Calculated properties

* amorphous In-Ga-Zn oxide (In:Ga:Zn = 5:1:6), O atom (neighbours Zn at 1.91 Å (which has 4 O), Zn at 1.93 Å (4 O), In at 2.11 Å (4 O); 2.7 Å from the defect) at interstitial H (charge -1; as H on metal; nearest metals Zn at 1.7 Å, In at 1.9 Å, Zn at 2.2 Å, Zn at 3.3 Å and In at 3.5 Å): r2SCAN ΔSCF (remark: not checked against measurements; a learned potential made the glass; usually not the lowest form at this charge; without the cell's charged background, about 0.2 eV higher per unit of positive charge) core-level O 1s binding-energy shift (relative to its element's mean in the defect-free film) -0.36 eV
* La₂O₃(0001) (hexagonal phase, clean surface), surface O atom (bonded to 4 La; 0.8 Å below the adsorbate-free surface's top heavy atom) beside intact adsorbed HfCl4, adsorbed at an areal density of 0.83/nm²: HSE06 ΔSCF on r2SCAN+rVV10 geometries (remark: its lab check passed, but had no case like this; the substrate's O line converged slowly; a little less sure, as it converged slowly) core-level O 1s binding-energy shift (relative to the substrate's own line) -0.05 eV
* HfO₂-on-silicon system with (001) substrate orientation, O atom (bonded to 3 Hf at 1.98 to 2.27 Å; 3.7 Å from the defect's centre; 2.1 Å into the amorphous HfO2 from the interface) at an O vacancy (charge +2; 2.7 Å into the amorphous HfO2 from the interface) in a stack: HSE06 ΔSCF (remark: atoms' shifts narrowly missed their lab check; one small model of the interface; includes a wider rearrangement of the stack; atoms move off their sites) core-level O 1s binding-energy shift (relative to the mean line inside the amorphous HfO2 without the defect) 0.34 eV
* amorphous In-Ga oxide (In:Ga = 1:5), O atom (neighbours Ga at 1.86 Å (which has 4 O), Ga at 1.90 Å (5 O), Ga at 1.90 Å (5 O)), defect-free, quenched sample 6: LAK ΔSCF on r2SCAN geometries (remark: not checked against measurements; a learned potential made the glass) core-level O 1s binding-energy shift (relative to its element's mean in the defect-free film) 0.04 eV
* amorphous In-Zn oxide (In:Zn = 1:1), O atom (of a hydroxyl; neighbours Zn at 2.08 Å (which has 4 O), In at 2.25 Å (5 O), In at 2.39 Å (6 O); H at 1.002 Å; 1.0 Å from the defect) at interstitial H (charge -1; as a hydroxyl; nearest metals In at 2.6 Å, Zn at 2.6 Å, In at 2.6 Å, In at 2.9 Å and Zn at 2.9 Å): r2SCAN ΔSCF (remark: a learned potential made the glass; metals trap two of the electrons, and in HSE06 such forms are almost never as stable as charge +1; includes a lasting rearrangement of the glass; without the cell's charged background, about 0.2 eV higher per unit of positive charge) core-level O 1s binding-energy shift (relative to its element's mean in the defect-free film) 1.11 eV
* bare GaAs (110) substrate, O atom (bonded to H and C) of intact adsorbed HCOOH, adsorbed at an areal density of 0.74/nm²: r2SCAN ΔSCF on r2SCAN+rVV10 geometries (remark: not checked against measurements; less sure, as electrons probably drifted into a level that the hole pulls down) core-level O 1s binding-energy shift (relative to O bonded to H and C in gaseous HCOOH) -1.63 eV, final-state (screening) part of the O 1s shift (relative to O bonded to H and C in gaseous HCOOH) -2.69 eV
* structural model 3 of SiO₂ on (001)-oriented Si, added O atom (bonded to 2 Si at 1.64 to 1.65 Å with an angle of 135°; 1.7 Å into the Si from the interface) at a regular Si-Si bond with added O (charge 0; 1.5 Å into the Si from the interface) in a stack: HSE06 ΔSCF (remark: atoms' shifts narrowly missed their lab check; one small model of the interface; includes this model's interface dipole) core-level O 1s binding-energy shift (relative to the mean line inside the amorphous SiO2 without the defect) -1.19 eV
* a-InGaZnO (In:Ga:Zn = 1:2:1), O atom (of those within 4 Å) whose 1s level changes most at an O vacancy holding two H (charge 0): LAK ΔSCF on r2SCAN geometries (remark: not checked against measurements; a learned potential made the glass; some sites include a lasting rearrangement of the glass) core-level O 1s binding-energy shift (relative to its element's mean in the defect-free film, mean over 8 sites) -0.34 eV, core-level O 1s binding-energy shift (relative to its element's mean in the defect-free film, lowest of 8 sites) -0.83 eV, core-level O 1s binding-energy shift (relative to its element's mean in the defect-free film, highest of 8 sites) 0.27 eV, scatter (1σ) of the core-level O 1s binding-energy shift (over 8 sites) 0.41 eV
* amorphous SiO₂ film on amorphous InGaZnO₄, O atom (bonded to 1 Ga at 1.92 Å, 2 Zn at 2.09 to 2.12 Å and 1 In at 2.17 Å; 2.8 Å from the defect's centre; 4.4 Å into the amorphous InGaZnO4 from the interface) at an O vacancy (charge 0; 2.2 Å into the amorphous InGaZnO4 from the interface) in a stack: HSE06 ΔSCF (remark: atoms' shifts narrowly missed their lab check; one small model of the interface) core-level O 1s binding-energy shift (relative to the mean line inside the amorphous InGaZnO4 without the defect) 0.30 eV
* amorphous HfO₂ film on amorphous SiO₂, O atom (bonded to 1 Si at 1.61 Å and 2 Hf at 2.16 to 2.22 Å; 3.9 Å from the defect's centre; 1.0 Å into the amorphous HfO2 from the interface) at an O vacancy with added H (charge -1; 1.5 Å into the amorphous HfO2 from the interface) in a stack: PBEsol ΔSCF on HSE06 geometries (remark: atoms' shifts narrowly missed their lab check; one small model of the interface) core-level O 1s binding-energy shift (relative to the same atom without the defect) -0.17 eV, initial-state part of the O 1s shift (relative to the same atom without the defect) -0.18 eV, final-state (screening) part of the O 1s shift (relative to the same atom without the defect) 0.01 eV
* a-InGaZnO (In:Ga:Zn = 1:4:1), O atom (neighbours Ga at 1.90 Å (which has 4 O), Ga at 1.92 Å (4 O), In at 2.08 Å (4 O); 2.44 Å from the defect) at an O vacancy (charge 0; the missing O was bonded to 3 Ga; nearest metals Ga at 1.4 Å, Ga at 1.7 Å, Ga at 2.0 Å, Ga at 3.3 Å and Ga at 3.7 Å): HSE06 ΔSCF on r2SCAN geometries (remark: not checked against measurements; a learned potential made the glass; includes a lasting rearrangement of the glass) core-level O 1s binding-energy shift (relative to its element's mean in the defect-free film) 0.62 eV
* amorphous Ga-Zn mixed oxide with a molar Ga-to-Zn ratio of 2:1, O atom (neighbours Ga at 1.81 Å (which has 4 O), Ga at 1.87 Å (4 O), Ga at 1.95 Å (5 O); 3.78 Å from the defect) at an O vacancy holding one H (charge -1; as H on metal; the missing O was bonded to 2 Ga and 1 Zn; nearest metals Zn at 1.8 Å, Ga at 1.8 Å, Ga at 2.4 Å, Ga at 3.0 Å and Ga at 3.2 Å): HSE06 ΔSCF on r2SCAN geometries (remark: not checked against measurements; a learned potential made the glass; it may ionize in a larger cell; metals trap two of the electrons; without the cell's charged background, about 0.2 eV higher per unit of positive charge) core-level O 1s binding-energy shift (relative to its element's mean in the defect-free film) 0.21 eV